{"compound": "Ba2Cu2Se3", "space_group": "Pbam", "method": "r2SCAN meta-GGA", "formation energy [eV/atom]": -1.41}
{"compound": "SiSb", "space_group": "P63/mmc", "system": "no spin", "method": "r2SCAN meta-GGA", "volume [Å³/atom]": 29.9}
{"compound": "MnScTi4Se12", "space_group": "P-31m", "method": "r²SCAN+rVV10", "density [g/cm³]": 5.19, "energy above competing phases [meV/atom]": 38, "cohesive energy [eV/atom]": 4.54, "states at Fermi level [per eV per atom]": 0.17}
{"compound": "CoAlCrBSe6", "space_group": "R3", "method": "r²SCAN+rVV10", "remark": "the magnetic order is undecided", "largest atomic moment [μB]": 2.83, "magnetisation [T]": 0.11, "size of the spin polarisation at Fermi level [%]": 32, "lead of parallel spins over the best other order [meV per magnetic atom]": -2}
{"compound": "Sc2Ir5BeB2", "space_group": "P4/mbm", "method": "r2SCAN meta-GGA", "density [g/cm³]": 14.16, "energy above competing phases [meV/atom]": -51, "cohesive energy [eV/atom]": 6.87, "states at Fermi level [per eV per atom]": 0.29}
{"compound": "ThCu5Sb3", "space_group": "P21/m", "method": "r²SCAN+rVV10", "formation energy [eV/atom]": -0.29}
{"compound": "Sc3AsSe6", "space_group": "P-1", "method": "r²SCAN+rVV10", "volume [Å³/atom]": 24.5}
{"compound": "LaRuSiO5", "space_group": "P2_1/c", "system": "nonmagnetic calculation", "method": "r2SCAN meta-GGA", "calculated least direct gap [eV]": 0.61}
{"compound": "LaSbTe3", "space_group": "Pnma", "method": "r²SCAN+rVV10", "volume [Å³/atom]": 33.8}
{"compound": "CaCr3O4", "space_group": "Pm-3n", "method": "r²SCAN+U", "bulk modulus [GPa]": 160}
{"compound": "wurtzite MnO", "space_group": "P63mc", "observed": "MnO (manganosite, Fm-3m): formation enthalpy -92 kcal/mol, or -1.99 eV/atom (298 K)", "method": "r²SCAN+U", "formation energy [eV/atom]": -1.97}
{"compound": "Y4MnN5", "space_group": "Immm", "method": "r2SCAN meta-GGA", "largest atomic moment [μB]": 2.63, "magnetisation [T]": 0.00, "lead of parallel spins over the best other order [meV per magnetic atom]": -100}
{"compound": "VCrAl", "space_group": "I4mm", "system": "double counting: fixed, bands: r2scan, kelvin: 600", "method": "r²SCAN+DMFT at 600 K with a fixed double counting, paramagnetic", "paramagnet's gap by DMFT [eV]": 0.0, "mass enhancement by DMFT": 1.33, "electronic heat capacity coefficient γ by DMFT, per formula unit [mJ/(mol K²)]": 5.8, "lasting local moment by DMFT [μB]": 0.24, "instantaneous local moment by DMFT [μB]": 1.96}
{"compound": "zirconium monotelluride", "space_group": "I4_1md", "system": "(001) slab", "method": "r2SCAN meta-GGA", "surface energy [J/m2]": 1.24}
{"compound": "HfTa2W4", "space_group": "P1", "method": "r2SCAN meta-GGA", "formation energy [eV/atom]": -0.07}
{"compound": "Nb8C", "space_group": "P-1", "method": "r2SCAN meta-GGA", "density [g/cm³]": 8.31, "energy above competing phases [meV/atom]": 23, "cohesive energy [eV/atom]": 6.74, "states at Fermi level [per eV per atom]": 0.99}
{"compound": "Rh2S3", "space_group": "R-3c", "system": "(01-12) surface", "method": "r2SCAN meta-GGA", "surface energy [J/m2]": 0.84}
{"compound": "NpPd2Sb", "space_group": "Cmcm", "method": "r²SCAN+rVV10", "volume [Å³/atom]": 20.5}
{"compound": "CoS2", "space_group": "Pa-3", "system": "(100) surface", "method": "r2SCAN meta-GGA", "surface energy [J/m2]": 0.52}
{"compound": "Cu3O4", "space_group": "Fm-3m", "method": "SCAN", "largest atomic moment [μB]": 0.23, "magnetisation [T]": 0.13, "size of the spin polarisation at Fermi level [%]": 98, "lead of parallel spins over the best other order [meV per magnetic atom]": 9}
{"compound": "Mn8Si", "space_group": "Cmcm", "method": "r2SCAN meta-GGA", "density [g/cm³]": 6.58, "energy above competing phases [meV/atom]": 46, "cohesive energy [eV/atom]": 3.47, "states at Fermi level [per eV per atom]": 0.65}
{"compound": "Ti2VGa", "space_group": "P4/mmm", "method": "r2SCAN meta-GGA", "density [g/cm³]": 5.76, "energy above competing phases [meV/atom]": 40, "cohesive energy [eV/atom]": 4.53, "states at Fermi level [per eV per atom]": 0.84}
{"compound": "brownmillerite Ca2CoAlO5", "method": "r²SCAN+U", "bulk modulus [GPa]": 139}
{"compound": "YTh2MnC3", "space_group": "P4/mmm", "system": "(110) surface", "method": "r2SCAN meta-GGA", "work function [eV]": 2.94}